FeNiB₂(010) (space group Amm2), 4.3 Å thin film
functional: PBEsol
average distance from each atom to its closest neighbor: 1.925 Å
film thickness t from the outermost nuclear positions: 2.856 Å
minimum interatomic distance: 1.762 Å

NiAs-type PtSn (space group P63/mmc), (10-10) surface, 7.1 Å film
functional: r2SCAN
average distance from each atom to its closest neighbor: 2.687 Å
film thickness t from the outermost nuclear positions: 5.627 Å
minimum interatomic distance: 2.672 Å

rock-salt tin(II) telluride(001), 16.0 Å thin film
functional: PBE
average distance from each atom to its closest neighbor: 3.067 Å
film thickness t from the outermost nuclear positions: 12.77 Å
minimum interatomic distance: 3.005 Å

cupric oxide(101) (space group P4₂/mmc), 10.2 Å thin film
functional: PBE
average distance from each atom to its closest neighbor: 1.899 Å
film thickness t from the outermost nuclear positions: 8.769 Å
minimum interatomic distance: 1.846 Å